* monoclinic Be4SbAsN6 (space group Cm, monoclinic): PET-OMat-S (machine-learned potential) energy of formation -0.5 eV/atom
* tetragonal Ra2GeO4 (space group I4/mmm, tetragonal): r2SCAN+D3(BJ) energy of formation -2.5 eV/atom
* tetragonal Ag2CuSnS4 (space group I-4, tetragonal): LDA (remark: doubtful: it includes the strain energy of another functional's geometry) energy of formation -0.3 eV/atom
* tetragonal V4N5 (space group I4/m, tetragonal): PET-MAD-S 1.6 (machine-learned potential) energy of formation -1.2 eV/atom
* tetragonal Co3RuNi2Ga6 (space group I4mm, tetragonal): GGA-PBEsol energy of formation -0.4 eV/atom
* orthorhombic HfRuSi (space group Pnma, orthorhombic): HSE (remark: doubtful: it includes the strain energy of another functional's geometry) energy of formation -1.1 eV/atom
* Ta7Ag (space group Im-3m): r²SCAN energy of formation 0.1 eV/atom
* orthorhombic MgNi2H3 (space group Cmce, orthorhombic): HSE (remark: doubtful: it includes the strain energy of another functional's geometry) energy of formation -0.3 eV/atom